Calculated properties

C8H10N2O6 (space group P1) by rVV10 (remark: doubtful: the cell isn't fully relaxed) => electron effective mass 4.95 m0
monoclinic AlNbO₄ (space group C2/m), uniaxial strain ε = +0.8% along [010] by r²SCAN+rVV10 (remark: doubtful) => electron effective mass 1.33 m0
BaNa₂GeSSe₃ (space group Cm), -1% (001) biaxial strain by LMBJ => electron effective mass 0.62 m0
MgPb₃TeS₂Se (space group P1), external pressure of 1.5 GPa by vdW-DF-cx => electron effective mass 0.25 m0
Ce₂HfO₆ (space group P3̄m1), -3% strain along [0001], no Poisson relaxation by DFT (PBEsol) (remark: doubtful) => electron effective mass 4.02 m0
MgZn₄SSe₄ (space group I4̄m2) by DFT (r2SCAN) => electron effective mass 0.16 m0
Sr2SnS3 (space group C2/c) by hybrid DFT (HSE06) => electron effective mass 0.38 m0
ScO₂ (space group C2/m), -1.2% (001) biaxial strain by BLYP => electron effective mass 1.50 m0
Al₂Se₅ (space group C2/m), external pressure of 4.5 GPa by rev-vdW-DF2 => electron effective mass 0.22 m0
Mg₃SSe₂ (space group P3m1) by DFT (PBEsol) => electron effective mass 0.21 m0
ZnP₂ (space group Pna2₁), external pressure of 5 GPa by DFT (PBEsol) => electron effective mass 0.46 m0
TlGaCl₆ (space group C2) by r²SCAN+D3(BJ) => electron effective mass 0.90 m0
BiS₂ (space group C2/m), uniaxial strain ε = -1.6% along [001] by rev-vdW-DF2 => electron effective mass 0.35 m0
Na2MgHgF6 (space group R3), R3 order with 77% unlike pairs by DFT (PBEsol) => electron effective mass 0.65 m0
CTe2 (space group Pbcn) by PBEsol+D3(BJ) (remark: doubtful) => electron effective mass 0.83 m0
orthorhombic BeSiN2 (space group Pna21), -0.5% biaxial strain in the (010) plane by TASK => electron effective mass 0.45 m0
rock-salt AlN, uniaxial strain ε = -1% along [110] by WC => electron effective mass 0.40 m0
K₅CuAs₂ (space group R3̄m) by DFT (PBEsol) => electron effective mass 0.20 m0
C10H2F4O2S (space group P-1) by r²SCAN+D3(BJ) => electron effective mass 1.07 m0
RuO4 (space group C2/c), -2% biaxial strain in the (100) plane by vdW-DF => electron effective mass 2.37 m0
BN (space group Fmm2), sheared by +3% between the [100] and [010] axes by rev-vdW-DF2 => electron effective mass 0.47 m0
face-centered cubic Ar by HLE17 (remark: doubtful: the result may owe much to the strain of another method's geometry) => electron effective mass 0.68 m0; vs measured: electron mass = 0.5 m_e (solid, from Wannier series of Xe impurity, impurity exciton spectra)
Pb2H2Cl4 (space group P21/c) by LAK => electron effective mass 0.76 m0
Pt₃PdS₈ (space group R3̄m) by r²SCAN+D3(BJ) => electron effective mass 0.37 m0